Calculated properties

r2SCAN+rVV10 with HSE06 band edges run on Cd2 Hg1 S3 in Cc, Ni substituting for Cd, site at 0.5 0.08 0.5, multiplicity 4, Wyckoff letter a finished: (+/0) defect level above the top of the valence band = 0.33 eV, (+/0) defect level below the bottom of the conduction band = 1.20 eV
r2SCAN with HSE06 band edges run on MgGeN2 in I-42d, Al on Ge's site, in equilibrium with the phases into which the crystal would decompose (remark: further charges may be stable) finished: formation energy at the VBM for charge state +3 = 2.80 eV, formation energy at the VBM for charge state +2 = 2.40 eV, formation energy at the VBM for charge state 0 = 1.97 eV, formation energy at the VBM for charge state -1 = 2.79 eV
r2SCAN with HSE06 band edges run on Sr(OH)2 in Pnma, interstitial Sr (remark: further charges may be stable) finished: unpaired-spin count for q = +2 = 0.00, unpaired-spin count for q = +1 = 1, unpaired-spin count for q = 0 = 0.00
r2SCAN with HSE06 band edges run on 8H-ZnS in P63mc, Al on Zn's site, site 2b at 1/3 2/3 0.38 finished: (+/0) defect level above the top of the valence band = 3.35 eV, (+/0) defect level below the bottom of the conduction band = 0.04 eV; vs lab value: ZnS (phase not stated): defect level below the conduction band = 180 meV (for Al, donor)
r²SCAN run on (0001) Ba4 Hf1 O12 Ru3 surface in R-3m, terminated by 3 O over Ba and Ru, from the bulk band edges finished: VBM depth below vacuum = 4.29 eV
HSE run on 4H-silicon carbide, complex of N substituting for C and P substituting for C finished: (2+/+) defect level above the top of the valence band = 2.66 eV, (2+/+) defect level below the bottom of the conduction band = 0.48 eV, (+/0) defect level above the top of the valence band = 2.68 eV, (+/0) defect level below the bottom of the conduction band = 0.46 eV
r2SCAN+rVV10 with HSE06 band edges run on Hg2 Mg1 S3 in Imm2, Hg antisite on the Mg site, at the chemical potential limit most favorable to the defect (remark: further charges may be stable) finished: formation energy for E_F in the middle of the band gap = 0.01 eV
r2SCAN+rVV10 run on (011) scandium thiophosphate surface in P-1, terminated by S over S, P and Sc finished: surface energy σ = 0.21 J m⁻²
r²SCAN run on (100) F1 O3 Sc1 Sr2 surface in P4/nmm, terminated by F1 O3 Sc1 Sr2 over F1 O3 Sc1 Sr2 finished: surface energy σ = 0.86 J m⁻²
r²SCAN run on (0001) Al1 Ga2 Rh4 Y1 surface in R-3m, terminated by Rh over Ga finished: electron work function = 4.54 eV
r2SCAN+rVV10 run on platinum dioxide in P63mc finished: single-layer electron affinity = 5.16 eV, layer thickness z_max − z_min from atomic coordinates = 1.89 Å, lattice strain on going from bulk to free-standing monolayer = -0.4 %, bulk interlayer spacing = 4.12 Å, shortest interatomic distance between layers = 2.89 Å
r²SCAN run on (001) La3 Nb1 O7 surface in Cmcm, terminated by 2 O over LaNb, from the bulk band edges finished: VBM depth below vacuum = 6.09 eV